Calculations on CsIn(SeO3)Br2 in P-1 with HSE06 yield an energy of formation of -1.3 eV/atom.
With HSEsol, we obtain for 3C-GeC an energy of formation of 0.3 eV/atom.
Calculations on tetragonal Cu2PbO4 in I41/a, no. 88 with r2SCAN+U yield an energy of formation of -0.9 eV/atom.
With r2SCAN, we obtain for hexagonal Be2SiC2 in P63mc, no. 186 an energy of formation of 0.0 eV/atom.
With r2SCAN+rVV10, we obtain for monoclinic CdAs2 in P21/c, no. 14 an energy of formation of -0.1 eV/atom. When CdAs2 (tetragonal, I4122) is measured, the formation enthalpy is -17.5 kJ/mol (298 K).
Calculations on cubic In8SbAs7 in F-43m, no. 216 with r2SCAN+rVV10 yield an energy of formation of -0.3 eV/atom.
With r2SCANh, we obtain for rhombohedral Nb7ZrHgAg7O24 in R3, no. 146 an energy of formation of -2.1 eV/atom.
Calculations on CuCdAl3Sb4 in P-43m with r2SCAN+rVV10 yield an energy of formation of -0.1 eV/atom.
With PBEsol, we obtain for TiCoRuAl in F-43m an energy of formation of -0.7 eV/atom.
Calculations on tetragonal Bi3Y2Te in P4/nmm, no. 129 with r2SCAN+rVV10 yield an energy of formation of -0.9 eV/atom.
With HSE06, we obtain for trigonal ScSrNaBr6 in P-31c, no. 163 an energy of formation of -2.0 eV/atom.
With r2SCAN, we obtain for trigonal VBO4 in P3121, no. 152 an energy of formation of -2.5 eV/atom.
Calculations on rhombohedral SbOCl in R-3, no. 148 with optB88-vdW yield an energy of formation of -1.3 eV/atom. Experiment gives SbOCl (P21/c) a formation enthalpy of -374 kJ/mol (298.15 K).
Calculations on tetragonal WTaNaKO6 in P4bm, no. 100 with r2SCAN yield an energy of formation of -2.6 eV/atom.
Calculations on trigonal Zn4H2SCl4 in P3m1, no. 156 with HSE06 yield an energy of formation of -0.9 eV/atom.
Calculations on orthorhombic CdMg3Ba2As4 in C222, no. 21 with HSE06+D3 yield an energy of formation of -1.0 eV/atom.
Calculations on rhombohedral VTi7Mg4O16 in R-3m, no. 166 with r2SCAN yield an energy of formation of -3.1 eV/atom.
Calculations on monoclinic VTi5C4 in C2/m, no. 12 with r2SCAN yield an energy of formation of -0.8 eV/atom.
Calculations on monoclinic AlSb in Cm, no. 8 with r2SCAN+rVV10 yield an energy of formation of -0.1 eV/atom. Measurements on AlSb (cubic, F-43m) find a formation enthalpy of -50.2 kJ/mol, or -0.26 eV/atom (298 K).
Calculations on cubic Mo in Im-3m, no. 229 with r2SCAN yield an energy of formation of 0.0 eV/atom.
With r2SCAN, we obtain for Li2Cu4AlSi in P4/mmm an energy of formation of -0.2 eV/atom.
With r2SCAN, we obtain for orthorhombic Bi3PbTl4 in Pmm2, no. 25 an energy of formation of 0.0 eV/atom.
With optB86b-vdW, we obtain for trigonal Pt2Rh in P-3m1, no. 164 an energy of formation of 0.0 eV/atom.
Calculations on tetragonal WOI4 in I4/m, no. 87 with r2SCAN yield an energy of formation of -0.6 eV/atom.